{"formula": "Cs2Ca2SbBi", "sg": "P4mm", "xc": "AK13", "remark": "doubtful", "directionally averaged hole effective mass (harmonic mean) [m₀]": 5.378}